Na2(NO2)(NO3) [P1]; HSE; computed band gap: 4.46 eV